La4Co3CrO12 [P-1, No. 2] by r2SCAN+U -> K_0 180 GPa
Zr2Se3S [Pmn21, No. 31] by r2SCAN+rVV10 -> K_0 34 GPa